DFT results

Ca2P2Se6 (space group P21/c, #14), neutral phosphorus-site vacancy (VP), P-rich conditions
functional: r²SCAN
unrelaxed formation energy E_f: 5.41 eV
ΔM_tot: 1 μ_B

SrCa2LaPt (space group P4/mmm, #123), neutral strontium-site vacancy (VSr), Sr-rich conditions
functional: r²SCAN
unrelaxed formation energy E_f: 1.03 eV

Ta3Zn2N (space group P4132, #213), neutral tantalum-site vacancy (VTa), Ta-rich conditions
functional: r²SCAN
unrelaxed formation energy E_f: 3.27 eV
ΔM_tot: 0.0 μ_B

La4SiAs2Se (space group P2/m, #10), neutral silicon-site vacancy (VSi), Si-rich conditions
functional: r²SCAN+rVV10
unrelaxed formation energy E_f: 1.63 eV

NiPdAs (space group P-62m, #189), neutral palladium-site vacancy (VPd), Pd-rich conditions
functional: r²SCAN
unrelaxed formation energy E_f: 0.40 eV
ΔM_tot: 0.0 μ_B

NiV2S4 (space group C2/m, #12), neutral nickel-site vacancy (v_Ni), Ni-rich conditions
functional: r²SCAN
unrelaxed formation energy E_f: 1.26 eV
ΔM_tot: 0.0 μ_B

B1 TiC, neutral titanium-site vacancy (VTi), Ti-rich conditions
functional: r²SCAN
unrelaxed formation energy E_f: 9.79 eV
ΔM_tot: 0.0 μ_B

chalcopyrite InGaSb2, neutral indium-site vacancy (VIn), In-rich conditions
functional: r²SCAN+rVV10
unrelaxed formation energy E_f: 3.20 eV

Zr3Te (space group P42/n, #86), neutral zirconium-site vacancy (VZr), Wyckoff site 8g, x = 0.1, y = 0.23, z = 0.04, zirconium-rich environment
functional: r²SCAN
unrelaxed formation energy E_f: 1.36 eV
ΔM_tot: 0.0 μ_B

SrAg2Sn2 (space group I4/mmm, #139), neutral strontium-site vacancy (VSr), Sr-rich conditions
functional: r²SCAN
unrelaxed formation energy E_f: 3.67 eV
ΔM_tot: 0.0 μ_B

RuIr3O8 (space group Immm), neutral Ru vacancy, Ru-rich
functional: r²SCAN
unrelaxed formation energy E_f: 5.61 eV

Y4IrIn (space group F-43m, #216), neutral indium-site vacancy (VIn), In-rich conditions
functional: r²SCAN
unrelaxed formation energy E_f: 2.70 eV

A15 W, neutral single vacancy (VW), Wyckoff position 6c at (0.25, 0, 0.5), W-rich limit
functional: r²SCAN
unrelaxed formation energy E_f: 4.09 eV
ΔM_tot: 0.0 μ_B

β-Ca2SiO4 (space group P21/c, #14), neutral oxygen-site vacancy (VO), 4e site (0.28, 0.51, 0.06), under O-rich conditions
functional: r²SCAN
unrelaxed formation energy E_f: 6.31 eV
ΔM_tot: 0.0 μ_B

CaY2O4 (space group Fd-3m, #227), neutral oxygen-site vacancy (VO), O-rich conditions
functional: r²SCAN
unrelaxed formation energy E_f: 7.12 eV
ΔM_tot: 0.0 μ_B

FeNi3 (space group Pmmn, #59), neutral nickel-site vacancy (VNi), Wyck. 2b, frac. coords. 0.25 0.75 0.17, Ni-rich environment
functional: r²SCAN
unrelaxed formation energy E_f: 1.61 eV
ΔM_tot: -1 μ_B

Zr3CN2 (space group Immm, #71), neutral carbon-site vacancy (VC), C-rich conditions
functional: r²SCAN
unrelaxed formation energy E_f: 2.44 eV
ΔM_tot: 0.0 μ_B

NbRh (space group Pmma), neutral Rh vacancy, site 2f at 0.25 0.5 0.53, Rh-rich
functional: r²SCAN
unrelaxed formation energy E_f: 3.17 eV
ΔM_tot: 0.0 μ_B

MgB9N (space group R-3m), neutral Mg vacancy, Mg-rich
functional: r²SCAN
unrelaxed formation energy E_f: 3.65 eV

Ag2GeO3 (space group P212121, #19), neutral silver-site vacancy (VAg), Wyckoff position 4a at (0.02, 0.1, 0.27), Ag-rich limit
functional: r²SCAN
unrelaxed formation energy E_f: 1.10 eV

La3Ni2B2N3 (space group I4/mmm, #139), neutral nickel-site vacancy (VNi), Ni-rich conditions
functional: r²SCAN
unrelaxed formation energy E_f: 1.79 eV
ΔM_tot: 0.0 μ_B

Y6Zn23P (space group Fm-3m), neutral Zn vacancy, site 32f at 0.13 0.13 0.13, Zn-rich
functional: r²SCAN
unrelaxed formation energy E_f: 0.88 eV

AgMg2GaS4 (space group I-42m, #121), neutral silver-site vacancy (VAg), Ag-rich conditions
functional: r²SCAN
unrelaxed formation energy E_f: 1.82 eV

MgScZr2N4 (space group Imma, #74), neutral scandium-site vacancy (VSc), Sc-rich conditions
functional: r²SCAN
unrelaxed formation energy E_f: 6.03 eV
ΔM_tot: 0.0 μ_B